Computed values

r2SCAN meta-GGA run on WNiPd4 (space group #15) finished: g(EF) = 0.83 per eV per atom
r2SCAN meta-GGA run on SrLa5Zn6 (space group Cmmm) finished: g(EF) = 0.91 per eV per atom
r2SCAN meta-GGA run on Ti3NbMo (space group #12) finished: g(EF) = 1.14 per eV per atom
r2SCAN meta-GGA run on BaAgO2 (space group #63) finished: g(EF) = 0.16 per eV per atom
r2SCAN meta-GGA run on YTa6C3S6 (space group #12) finished: g(EF) = 0.23 per eV per atom
r2SCAN meta-GGA run on CaCu2GaAl (space group #44) finished: g(EF) = 0.45 per eV per atom
r2SCAN+U run on perovskite PrMnO3 finished: g(EF) = 0.034 per eV per atom
r2SCAN meta-GGA run on Zr2CP (space group #194) finished: g(EF) = 0.42 per eV per atom